Calculations on Zn3Sn2P4Te in F222, orthorhombic with r²SCAN+rVV10 yield a shear modulus of 39 GPa and a Young's modulus of 98 GPa.
With PBEsol, we obtain for LuCu in Pm-3m, cubic a shear modulus of 47 GPa and a Young's modulus of 119 GPa.
Calculations on BiSbTe3 in C2/m, monoclinic with r²SCAN+rVV10 yield a shear modulus of 17 GPa and a Young's modulus of 41 GPa.
Calculations on KBaSnNbO6 in F-43m, cubic with r2SCAN yield a shear modulus of 108 GPa and a Young's modulus of 268 GPa.
With r²SCAN+U, we obtain for Cs7Cu7O12(O2)2 in Cmcm, orthorhombic a shear modulus of 5 GPa and a Young's modulus of 15 GPa.
Calculations on V2GaAl5 in P4/mmm, tetragonal with r2SCAN yield a shear modulus of 108 GPa and a Young's modulus of 255 GPa.
Calculations on ZnCoRhO4 in P4_122, tetragonal with r2SCAN yield a shear modulus of 77 GPa and a Young's modulus of 206 GPa.
With r2SCAN, we obtain for Ni3CuZn4 in I4/mmm, tetragonal a shear modulus of 65 GPa and a Young's modulus of 172 GPa.
With r2SCAN, we obtain for Sc2MoAs2S2 in R3m, rhombohedral a shear modulus of 20 GPa and a Young's modulus of 51 GPa.
With r2SCAN, we obtain for FeCoNi2 in I4/mmm a shear modulus of 83 GPa and a Young's modulus of 219 GPa.
With r2SCAN, we obtain for Rh2Si in Fm-3m, cubic a shear modulus of 54 GPa and a Young's modulus of 150 GPa.
Calculations on SrCu9Au4 in I4/mcm, tetragonal with r2SCAN yield a shear modulus of 31 GPa and a Young's modulus of 85 GPa.